At the r²SCAN+rVV10 level, a chromium atom occupying a copper lattice site in stannite Cu2CdGeTe4 (1 in 8) shows an energy of substitution of 0.44 eV.

According to rVV10, a phosphorus atom occupying a selenium lattice site (next to 3 Zr) in Hf2 Se2 Te4 Zr1 (P3m1) (1 in 8) has an energy of substitution of 1.21 eV.

At the DFT-PBEsol level, a bismuth atom occupying a cadmium lattice site in ordered RbMg0.5Cd0.5F3 (P4/mmm) (1 in 4) shows an energy of substitution of 2.53 eV.

At the r²SCAN+rVV10 level, a manganese atom occupying an iron lattice site in Rh2O3(II)-type Fe2O3 (1 in 16) (remark: doubtful: it includes the strain energy of another functional's geometry) shows an energy of substitution of -1.14 eV.

At the DFT-r2SCAN level, Si substituting for Ga in MnRuFeGa (R3m) (1 in 8) shows an energy of substitution of -0.87 eV.

According to DFT-PBEsol, a substitutional aluminum atom in rhombohedral Sb (1 in 32) has an energy of substitution of 0.36 eV.

At the DFT-HSE06 level, a mercury atom occupying a silver lattice site in Ag1 Cd2 In1 Se4 (I-42m) (1 in 4) shows an energy of substitution of 0.95 eV.

According to DFT-r2SCAN, Mg substituting for Tl in Ba2TlNbO6 (I4/m) (1 in 4) has an energy of substitution of -2.99 eV.

According to DFT (LDA), Re substituting for Bi in rhombohedral Bi2Se3 (R-3m) (1 in 14) (remark: doubtful: it includes the strain energy of another functional's geometry) has an energy of substitution of 2.90 eV.

According to DFT-HSE06, a lead atom occupying an indium lattice site (site 2 of 4) in Au3 Bi1 In4 Sn1 (P3m1) (1 in 16) has an energy of substitution of 0.35 eV.

At the DFT-PBEsol level, an arsenic atom occupying a nitrogen lattice site in ordered Ti2Sn0.5Si0.5N (P-6m2) (1 in 8) shows an energy of substitution of 4.48 eV.

At the DFT-PBEsol level, a zirconium atom occupying an yttrium lattice site in Fe1 Si1 Y1 (P4/nmm) (1 in 8) shows an energy of substitution of -0.07 eV.